[PBEsol] Mg4CaBaAs4 (P2/m, no. 10), -1.6% biaxial strain in the (001) plane (remark: doubtful): static εr = 16.1